First-principles data

Task: estimate the r2SCAN result for Na₅AgAs₂S₈ (Pm) (remark: doubtful).
Answer: electron effective mass 0.46 electron masses

Q: What does SCAN give for InAl₄P₂As₃ (Imm2) (with the lattice vectors of InGa₄P₂As₃)?
A: The electron effective mass is 0.34 electron masses.